Simulation summary

Formula & Symmetry & Method & ε(0) \\
\hline
tetragonal Na2ZnSiSe4 & I-42m & GGA-PBEsol & 12.5 \\